Simulation summary

| Compound | Space group | Functional | Remark | Mean electron effective mass [electron masses] |
|---|---|---|---|---|
| monoclinic LuSbO4 | P2/c | HSE06 | - | 0.39 |
| orthorhombic Hf2N2Se | Immm | PBEsol | doubtful | 0.41 |
| In2Te5 | I4/m | r2SCAN | doubtful | 0.32 |
| monoclinic Al2AgTe3I | Cm | LDA | - | 0.17 |
| monoclinic Zn3MgSe2STe | Pm | PBEsol | - | 0.14 |
| orthorhombic AlLaOTe2 | Pca2_1 | r2SCAN | - | 0.68 |
| tetragonal Ga4ReMn3Si4 | I4mm | HISS | - | 0.95 |
| Fr5CuO2Te | P4/mmm | r2SCAN+D3(BJ)-ATM | - | 0.40 |
| rhombohedral Sn3In3Sr2BaH3 | R3 | PBEsol | - | 0.20 |
| monoclinic AgYTe2 | C2/m | EV93 | doubtful | 0.52 |
| triclinic GaAl3Cd4As4O4 | P1 | HSE06 | - | 0.14 |
| cubic NbAuF6 | Fm-3m | SCAN+rVV10 | - | 0.82 |
| monoclinic Sn2Zn2SbP3 | C2 | r2SCAN | - | 0.07 |
| monoclinic Cd2KCsOSe2 | Cm | PBEsol | - | 0.20 |
| Ge5SSe3Te | R3m | PBEsol | doubtful: it relaxed to a cell whose proportions differ from the given one's by over 8% | 0.14 |
| monoclinic Hg2Mg4Se2TeS3 | C2 | r2SCAN | - | 0.19 |
| monoclinic AgAuRb2Te2 | C2/m | PBEsol | - | 0.32 |
| cubic AuSr2P | Fm-3m | LDA (VWN) | - | 0.14 |
| rhombohedral AuCa2N | R-3m | mTASK | - | 0.19 |
| CdAlSbSe | R3m | optB88-vdW | - | 0.07 |
| orthorhombic PdSr2O4 | Cmmm | PBEsol | - | 1.77 |
| tetragonal AlIn2P2As | I-4m2 | PBEsol | - | 0.08 |
| rhombohedral AuScS2 | R3m | EV93 | - | 0.49 |
| monoclinic Mg2Si2PAs3 | C2 | r2SCAN | - | 0.35 |
| orthorhombic B5N2P2As | Imm2 | r2SCAN | - | 0.31 |
| Rb3I2Cl | Cmcm | r2SCAN+rVV10 | - | 0.37 |
| orthorhombic Ca3PI3 | Pmm2 | PBEsol | - | 0.68 |
| tetragonal Pb2RaBaF8 | P4/mmm | SCAN | - | 0.52 |
| LiAcPb2Se4 | I4/mmm | TASK | - | 0.19 |
| rhombohedral Ga4CdP4S | R3m | HLE16 | - | 0.16 |
| NaAlSnSe4 | I-4 | PBEsol | - | 0.29 |
| monoclinic ZnHg2CdS4 | Cm | rMS-RPBEl | - | 0.09 |